Calculated properties

| formula | symmetry | theory | enthalpy of formation [eV atom⁻¹] |
|---|---|---|---|
| antiperovskite Mn3RhN | Pm-3m | r²SCAN | -0.5 |
| MgPo2 | Pa-3 | r²SCAN+rVV10 | -0.5 |
| Eu2YbN2 | P-3m1 | r²SCAN+rVV10 | -1.3 |
| Hf-Ni-Rh-Pd compound HfNiRhPd | Pmmm | r²SCAN | -0.7 |
| Ca-Pb-Sn compound Ca4PbSn | P4/mmm | r²SCAN | -0.7 |
| Sr-Ga-Bi compound SrGaBi2 | P4/nmm | r²SCAN+rVV10 | -0.5 |
| Sr2La2CuMnO8 | Pmmm | r²SCAN+U | -2.8 |
| LaTi11O20 (lanthanum titanium oxide) | P-1 | r²SCAN+U | -3.3 |
| Ra2YbRuO6 (radium ytterbium ruthenium oxide) | Fm-3m | r²SCAN | -2.6 |
| CaFeB4 | Cmmm | r²SCAN | -0.3 |
| NaCaYCl6 (sodium calcium yttrium chloride) | P-31c | r²SCAN+rVV10 | -2.6 |
| Sc-Ir-Au compound Sc3IrAu2 | P4/mmm | r²SCAN | -0.9 |
| ZnScVO4 (zinc scandium vanadium oxide) | C2/m | r²SCAN+U | -2.8 |
| YCuS2 (yttrium copper sulfide) | P21/c | r²SCAN | -1.6 |
| NbV3Mo2 | P4/mmm | r²SCAN | -0.1 |
| Nb3IrPt2 | P4/mmm | r²SCAN | -0.7 |